Ta₂Eu₄O₉ (space group P3̄m1, no. 164)
functional: PBE+U
volume: 15.7 Å³ per atom

ditungsten nitride (space group P3̄1m, no. 162), -1% (0001) biaxial strain
functional: optB88-vdW
calculated band gap: 0.00 eV

manganese titanate-I, (0001) in-plane biaxial strain of -4.5%, no out-of-plane cell relaxation
functional: DFT (PBEsol)
hole mass (harmonic mean over directions): 1.332 m_e
largest spin moment on one atom: 3.940 μB
energy relative to the unstrained cell: 66.89 meV/atom
mean in-plane stress, positive in tension: -23.68 GPa
lab value: unstrained MnTiO3 (I, R-3): ordered moment = 4.55 μB (for Mn, neutron diffraction)

Hg2SSe (space group P4/mmm)
functional: SevenNet-0 (machine-learned potential)
shear modulus (Hill average): 7.44 GPa
Young's modulus (Hill average): 21.33 GPa
Poisson's ratio (Hill average): 0.434
longitudinal speed of sound in a polycrystal: 2.646 km/s
transverse speed of sound in a polycrystal: 0.903 km/s
elastic Debye temperature: 107.0 K

AgInCr4Se8 (space group F-43m), -2.25% biaxial strain in the (111) plane
functional: DFT (PBE)
density of states within about 0.4 eV of the Fermi level: 0.109 states/eV per atom
spin polarisation near the Fermi level: 43.56 %
largest spin moment on one atom: 3.027 μB

MoWO₆ (space group Cmmm, no. 65)
functional: PET-OMAD-S (machine-learned potential)
remark: without LO-TO splitting
highest zone-center phonon frequency: 985 cm⁻¹

InAlN2 (space group Cm), -1.5% uniaxial strain along [010]
functional: PET-OMat-S (machine-learned potential)
volume: 13.0 Å³ per atom

Al₆Zr₃Hf₃C₁₀ (space group P3m1, no. 156), +3% (112̄0) biaxial strain
functional: r2SCAN meta-GGA
density of states within about 0.4 eV of the Fermi level: 0.086 states/eV per atom
mean in-plane stress, positive in tension: 12.52 GPa

AlGaSb₂ (space group R3m, no. 160)
functional: HSE06@PBE
calculated band gap: 0.62 eV

PtIrP₂F₂ (space group P3m1, no. 156), at a pressure of 1.5 GPa
functional: rev-vdW-DF2
lattice constant a: 3.383 Å
lattice constant c: 9.667 Å
density: 8.445 g/cm³
mean distance to the nearest neighbour: 2.301 Å

zinc telluride (space group P6₂22, no. 180)
functional: DFT (PBEsol)
lowest optical phonon at the zone centre (negative if imaginary): 45.83 cm⁻¹

TiTaO₄ (space group P4̄2₁m, no. 113)
functional: DFT-LDA
largest spin moment on one atom: 0.232 μB

ZrW2N3 (space group P-3m1), on the lattice of ZrNb2N3
functional: DFT (PBEsol)
mean distance to the nearest neighbour: 2.181 Å
mean distance from the W site to its 6 nearest neighbours: 2.195 Å

Cu₂AgSb (space group P3m1, no. 156)
functional: PET-MAD-S 1.6 (machine-learned potential)
elastic constant C44: 10.00 GPa

MnCoNi6 (space group P4/mmm)
functional: MACE-MPA-0 (machine-learned potential)
remark: without LO-TO splitting
highest zone-center phonon frequency: 256 cm⁻¹

RuCo (space group R3̄m, no. 166)
functional: DFT (PBEsol)
density: 11.18 g/cm³
mean distance to the nearest neighbour: 2.544 Å
lattice constant a: 2.580 Å
lattice constant c: 12.38 Å
mean distance from the Ru site to its 12 nearest neighbours: 2.562 Å

Fe₅Ni₃ (space group Cmm2, no. 35), at a pressure of 12 GPa
functional: DFT-LDA
net magnetic moment: 1.43 μB per atom
lab value: Fe0.625Ni0.375 (alloy) at ambient pressure: saturation moment per atom = 1.914 μB (2 K, mean moment, mainly fcc)

Cu₅W (space group P6₃22, no. 182), at a pressure of 12 GPa
functional: r2SCAN meta-GGA
density of states within about 0.4 eV of the Fermi level: 0.570 states/eV per atom

GaSc₂N₃ (space group P3̄m1, no. 164), at the lattice parameters of Sc₂AlN₃
functional: r2SCAN meta-GGA
calculated smallest direct gap: 1.630 eV

V₂Lu₂BaO₇ (space group Imm2, no. 44)
functional: PBE+U
largest spin moment on one atom: 1.840 μB

AlIn₂P₂Sb (space group Imm2, no. 44)
functional: r2SCAN meta-GGA
volume: 26.8 Å³ per atom

Al₃Ga₂InAs₆ (space group Cm, no. 8)
functional: GFN1-xTB (tight binding)
volume: 22.9 Å³ per atom

Pb4SSe3 (space group P4/mmm), -1.5% uniaxial strain along [001]
functional: GFN1-xTB (tight binding)
remark: without LO-TO splitting
highest zone-center phonon frequency: 250 cm⁻¹

Mn₄BaO₉ (space group Pmmn, no. 59)
functional: PBE+U
lattice constant a: 3.830 Å
lattice constant b: 14.14 Å
lattice constant c: 6.174 Å